Simulation summary

Compound & Symmetry & Case & Method & Remark & Isotropic component of the germanium-73 hyperfine tensor [MHz] & ⁷³Ge axial hyperfine parameter b (defined by A∥ = a + 2b) [MHz] \\
\hline
rutile GeO$_{2}$ & P4$_{2}$/mnm & N substitutional on O, charge +2, spin 1/2, about C1 symmetry, nucleus: Ge with 5 O at 1.83 to 1.91 Å and 1 N at 2.04 Å, 2.04 Å from the atom with the most spin & HSE06 & this charge is never the stable one; the isotropic part lacks core polarization & 8.05 & 0.20 \\
Ge & - & divacancy (V$_{\mathrm{Ge}}$–V$_{\mathrm{Ge}}$), at the measured lattice, charge -2, spin 1, about C2h symmetry, nucleus: Ge with 4 Ge at 2.45 to 2.46 Å, 6.71 Å from the atom with the most spin, mean of 2 alike & PBEsol on HSE06 geometries & the ground state is unsure; probably depends on the cell's size; the isotropic part lacks core polarization & -4.11 & -0.18 \\
zinc blende SiGe & - & B–vacancy complex (B$_{\mathrm{Si}}$–V$_{\mathrm{Si}}$), an ordered alloy, charge 0, spin 1/2, about Cs symmetry, nucleus: Ge with 3 Si at 2.41 to 2.46 Å, 3.7 Å from the atom with the most spin, mean of 2 alike & HSE06 & rough, as it's sensitive to the k-mesh; the isotropic part lacks core polarization & -35.2 & -2.78 \\
wurtzite GaN & P63mc & Ge on N's site, charge 0, spin 1/2, about C1 symmetry, nucleus: Ge with 4 Ga at 2.24 to 2.33 Å, part of the defect and with the most spin & HSE06 & the isotropic part lacks core polarization & 11.1 & -27.4 \\